DFT results

Within PBE, MnP-type PdGe (Pnma) (+1% uniaxial strain along [100]) is found to have a largest Ge–ligand distance in the first coordination shell of 2.990 Å and an average lateral strain of -0.434 %.